Computed values

orthorhombic W₂Re (space group Fmmm), (001) facet, 13.2 Å film by LDA -> density of states at the Fermi level 0.914 states/eV per atom
orthorhombic PtRu₂GaAl₂ (space group Cmmm), (100) facet, 10.6 Å film by PW91 -> density of states at the Fermi level 0.424 states/eV per atom
orthorhombic PtNiGeSi (space group Pmn2₁), (100) facet, 3.6 Å film by PBE -> density of states at the Fermi level 0.692 states/eV per atom
1T-PtSe2 (space group P-3m1) by LDA -> density of states at the Fermi level 0.298 states/eV per atom, mean Fermi velocity 4.126 10⁵ m/s
orthorhombic TiMo (space group Cmmm), (010) facet, 11.7 Å film by LDA -> density of states at the Fermi level 1.197 states/eV per atom
orthorhombic PtNiSi₂ (space group Pmc2₁) by PBEsol -> density of states at the Fermi level 0.241 states/eV per atom
monoclinic ordered Hf₀.₅Ti₀.₅Ge (space group P2₁/m) by PBEsol -> density of states at the Fermi level 0.202 states/eV per atom
orthorhombic AgSi₄ (space group Fmmm) by SCC-DFTB (tight binding) -> density of states at the Fermi level 0.442 states/eV per atom